First-principles data

ZrCs2Br5I [I4mm], +1.6% biaxial strain in the (100) plane, other dimensions held
functional: GGA-PBEsol
calculated minimum direct band gap: 2.301 eV

AlCd2AgSe4 [I-4], at 2 GPa
functional: DSH
calculated minimum direct band gap: 2.283 eV

Zn2Mg2S3Te [P3m1]
functional: GGA-PBEsol
remark: doubtful: the gap is so narrow that the bands may be crossed or inverted
calculated minimum direct band gap: 0.066 eV

GaInAg2F6 [C2/m], on the lattice of Ag2AuGaF6
functional: MGGAC
calculated minimum direct band gap: 0.962 eV

AgYSe2 [P3m1], on the lattice of YAgS2
functional: CAM-B3LYP
calculated minimum direct band gap: 5.627 eV

HfZnIn2N4 [Pm]
functional: WC
calculated minimum direct band gap: 0.550 eV

GaAlN2 [P4/nmm], +1.6% biaxial strain in the (001) plane
functional: DFT-LDA
calculated minimum direct band gap: 1.801 eV

In5Ga2As7 [I-4m2]
functional: B1WC
calculated minimum direct band gap: 0.345 eV

KFrBr2 [R-3m]
functional: revPBE0+SOC
calculated minimum direct band gap: 5.837 eV

Mn2MgO8 [P-3m1]
functional: HSE06+D3
remark: doubtful: it relaxed to a cell whose proportions differ from the given one's by over 8%
calculated minimum direct band gap: 3.055 eV

CrCu2S4 [P-42m], -2% biaxial strain in the (001) plane
functional: HSE
calculated minimum direct band gap: 1.173 eV

MgRb2CsBr5 [Immm], -1.5% biaxial strain in the (100) plane
functional: r2SCAN+D3(BJ)
calculated minimum direct band gap: 4.584 eV